DFT results

Crystal & System & Theory & Remark & Result \\
\hline
S diffusion along the Σ19 (331)[1-10] symmetric tilt grain boundary in fcc Cu & - & RPBE & the same calculation in r2SCAN missed its lab check & substitutional S energy relative to the most stable S site there 0.04 eV; energy of the S_Cu–V_Cu pair relative to the most stable S state there 0.36 eV; S interstitial(cy) energy relative to the S ground-state configuration there 0.00 eV \\
S diffusion along the coincidence interface of Rh(111) with Ta-terminated WC-type TaN(0001) & matched at 16:13 surface cells, rotated by 13.9°, TaN strained by 1.5% and 1.5% & RPBE & the same calculation in r2SCAN missed its lab check; an idealized interface & substitutional S energy relative to the most stable S site there 0.00 eV \\
S diffusion along the Cu(111)/Ta-terminated WC-type TaN(0001) coincidence interface & matched at 4:3 surface cells, rotated by 30°, TaN strained by -0.6% and -0.6% & RPBE & the same calculation in r2SCAN missed its lab check; an idealized interface & substitutional S energy relative to the most stable S site there 0.00 eV; energy of the S_Cu–V_Cu pair relative to the most stable S state there 0.03 eV \\
lateral S diffusion within the coincidence-lattice interface of Rh(111) on Ti-terminated TiN(111) & matched at 16:13 surface cells, rotated by 13.9°, TiN strained by -0.4% and -0.4% & r2SCAN & this method missed its lab check; an idealized interface & substitutional S energy relative to the most stable S site there 0.00 eV; energy of the S_Rh–V_Rh pair relative to the most stable S state there 0.55 eV; S interstitial(cy) energy relative to the S ground-state configuration there 1.05 eV \\
S transport along the (11-22)/[1-100] symmetric tilt grain boundary in hexagonal close-packed Ru & - & r2SCAN & this method missed its lab check & substitutional S energy relative to the most stable S site there 0.00 eV; energy of the S_Ru–V_Ru pair relative to the most stable S state there 1.12 eV; S interstitial(cy) energy relative to the S ground-state configuration there 0.24 eV \\
S diffusion along the Σ5(310)[001] symmetric tilt GB in bcc Mo & - & RPBE & the same calculation in r2SCAN missed its lab check & substitutional S energy relative to the most stable S site there 0.55 eV; S interstitial(cy) energy relative to the S ground-state configuration there 0.00 eV \\